First-principles data

When Se substituting for Cl in PrTeCl (space group P4/nmm) (25% Se) is calculated with hybrid DFT (HSE06), the calculated widest gap near the Fermi level is 0.679 eV and the calculated gap between filled and empty levels is 0.000 eV.
We ran DFT (r2SCAN) on a neutral vacant O site (Va_O) in lithium manganese oxide (LiMnO2) (space group Fddd, no. 70) (32-site supercell) and found that its calculated widest gap near the Fermi level is 1.126 eV and its calculated gap between filled and empty levels is 1.126 eV.